DFT results

When B on Ga's site next to Mg on Ga's site in zinc-blende GaAs (F-43m) (charge -1, Cs symmetry, local vibrational mode: the 3rd highest of 6) is calculated with PBEsol at r2SCAN's lattice, the vibrational wavenumber in the harmonic approximation using a cell with 64 sites and a single k point is 468 1/cm.
We ran r²SCAN on an O atom (bonded to 2 In and 1 Ga; 2.85 Å from the defect) at interstitial H (charge -1; as a hydroxyl; nearest metals Zn at 2.4 Å, Zn at 2.5 Å, Ga at 2.5 Å, In at 2.8 Å and Ga at 3.0 Å) in In-Ga-Zn oxide (amorphous, 2:1:3 metal atomic ratio) (remark: not checked against measurements; a learned potential made the glass; metals trap two of the electrons, and in HSE06 such forms are almost never as stable as charge +1; includes a lasting rearrangement of the glass; without the cell's charged background, about 0.2 eV higher per unit of positive charge; with the core hole its sign may differ) and found that its ΔEB(O 1s, initial state) with respect to the pristine-film O average is -0.80 eV and its defect-induced initial-state shift in the O 1s binding energy of the same atom is -0.07 eV.
When the reaction Si2H6* → 2 SiH3* on Si-terminated CoSi2(111) precovered with 0.7 iPr-dad per nm² (1.49 nm² cell, iPr-dad: 1,4-diisopropyl-1,4-diazabutadiene) is calculated with r2SCAN+rVV10//rev-vdW-DF2 (remark: the same calculation in rev-vdW-DF2 missed its lab check on clean surfaces' barriers; the clean surface's cell may differ in width), the difference in gas-referenced transition-state energy between the covered and clean surfaces (covered − clean) is -0.06 eV.
We ran HSE06 on an O vacancy with added NH near the interface of SiO2 on the polar faces of 4H-SiC (0.7 Å into the amorphous SiO2 from interface 2, the C face, (000-1), of 4H-SiC against SiO2) (remark: one site in one model; its rebonding leaves an atom further out short of a bond) and found that its net spin moment, q = -2 is 0.00 μ_B.
We ran r2SCAN on r2SCAN+rVV10 geometries on γ-InSe (R3m) with As on 2% of the Se sites (3.4×10²⁰ cm⁻³) (bulk layered crystal, periodic array of neutral dopants, site beside 3 In (in its layer's lower half, along z), at the undoped r2SCAN+rVV10 lattice, site symmetry 3m, no spin-orbit coupling) (remark: the same calculation in HSE06 missed its lab check; another form is close in energy, and other methods may prefer it) and found that its calculated Eg(charged) − Eg(neutral) for the undoped host with as many holes in jellium is 0.011 eV, its blue shift of the absorption edge of the undoped host at the same hole concentration in jellium is 0.479 eV, its m*h,opt of the undoped host at matched carrier density with jellium compensation is 0.490 mₑ and its unscreened plasma energy of the undoped host at the same hole concentration with a jellium background is 0.978 eV.
When Si–P bond cleavage of the SiF3–PH2 cluster (P-doped Si model) by HF2⁻ in water (3 further explicit waters, etchant at 1 mol/L, associative path) is calculated with ωB97M-V/SMD//B3LYP-D4 (remark: this method missed its lab check; rough, as its top isn't a saddle), the activation free energy at 25 °C (largest rise from the reactants or any earlier minimum) is 33.3 kJ mol⁻¹ and the log10 of the pseudo-first-order Eyring rate constant per bond in s⁻¹ at 25 °C and 1 mol/L etchant is 7.0.
When an interstitial oxygen atom in alpha-GaN (charge -2, C3v symmetry) is calculated with HSE06 at r2SCAN's lattice, the mean O–Ga distance (defect O to 3 Ga neighbours) is 1.885 Å.
When the reactant complex of the gas-phase reaction MoH2Cp2 + Si(NH2)(OSiH3)3 → MoH(NH2)Cp2 + SiH(OSiH3)3 (singlet; second reactant: a molecular model of an amino group on oxide; surface modeled: silicon oxynitride) is calculated with PW6B95-D3(BJ)//ωB97X-D3(BJ) (remark: not checked against measurements), the H_rel (298 K, separated reactants as zero) is -46.3 kJ mol⁻¹.
We ran HSE06 on r2SCAN+rVV10 geometries on perovskite SrTiO3 with 2 Pb for Sr in 8 formula units (one quasi-random cell, stress-free) (remark: not checked against measurements) and found that its relative energy ΔE referenced to 0.75 perovskite SrTiO3 and 0.25 perovskite PbTiO3 is 31.5 meV per formula unit.
We ran r2SCAN+rVV10 on monoclinic (P21/c) HfO2 with Ba on 6.25% of the cation sites and compensating vacancies on 3.12% of the O sites (clamped to the polar phase's (111) plane at -2% biaxial strain, in its own lowest orientation, one quasi-random Hf30Ba2O62 cell) (remark: the monoclinic phase is strongly distorted) and found that its mean atomic charge of Ba from Bader analysis is 1.54 e, its mean atomic charge of Hf from Bader analysis is 2.71 e and its mean atomic charge of O from Bader analysis is -1.36 e.
We ran transition-state theory with Eckart tunneling on r2SCAN-D4//ωB97X-D3(BJ) on the gas-phase reaction Al(CH3CH(CH3)O)(CH3)2 + SiCl(OSiH3)3 → Al(CH3CH(CH3)O)(CH3)Cl + Si(CH3)(OSiH3)3 (second reactant: a molecular model of a chloride; surface modeled: silica) (remark: not checked against measurements; the pair has a much lower bound form, so the molecule may stay on the site instead; another of the model's groups binds in the highest saddle, which may lie too low) and found that its log₁₀ of the rate coefficient in cm³ molecule⁻¹ s⁻¹ at 100 °C in the high-pressure limit is -26.5, its log₁₀ of the rate coefficient in cm³ molecule⁻¹ s⁻¹ at 200 °C in the high-pressure limit is -24.8, its log₁₀ of the rate coefficient in cm³ molecule⁻¹ s⁻¹ at 300 °C in the high-pressure limit is -23.6 and its log₁₀ of the rate coefficient in cm³ molecule⁻¹ s⁻¹ at 400 °C in the high-pressure limit is -22.7.
We ran PBEsol on r2SCAN geometries on cadmium substituting for titanium in TiAlN2 (I41/amd, tetragonal) (an ordered alloy) (remark: not checked against measurements) and found that its dissolution energy of Cd with elemental bulk Cd and Ti as reference states is 5.86 eV.
When the gas-phase insertion SiF4 + SiHCl → SiHClFSiF3 is calculated with r2SCAN-D4//ωB97X-D3(BJ) (remark: the same calculation in ωB97M-V missed its lab check on activation energies), the activation enthalpy at 298 K relative to the separated reactants on the singlet surface is 15.3 kJ mol⁻¹.
When an O atom (bonded to 4 In at 2.03 to 2.50 Å) in amorphous In-Ga-Zn oxide (In:Ga:Zn = 10:1:1) (defect-free, quenched sample 6) is calculated with LAK on r2SCAN geometries (remark: such values missed their lab check; a learned potential made the glass), the NQCC C_Q for ¹⁷O is -2.65 MHz.
When a free-standing α-PbO2-type (Pbcn) SnO2(110) slab with 2 cation layers (indexed on a 4.7 × 5.7 × 5.2 Å cell, bare) is calculated with r2SCAN+rVV10 (remark: not checked against measurements; the k-mesh can miss a band edge), the electron affinity from the bulk CBM, averaged over both surfaces is 5.99 eV.
We ran optB88-vdW//rev-vdW-DF2 on the decomposition of *(CH3)2NNH2 to *N(CH3)2 and *NH2 on NH-modified Rh(111) (NH coverage 7.9 nm⁻²) (1.01 nm² cell) (remark: the same calculation in rev-vdW-DF2 missed its lab check on clean surfaces' barriers; the layer rearranges into a higher form than its reference, and a lower one may exist; it binds differently on the clean surface) and found that its difference in gas-referenced transition-state energy between the covered and clean surfaces (covered − clean) is 1.96 eV.